Calculated properties

Within rMS-RPBEl, SrMgAu₂Zn₂ (112̄0) [P3̄m1] (6.7 Å film) (remark: doubtful: it includes the strain energy of another functional's geometry) is found to have a specific surface energy of 0.9 J m⁻².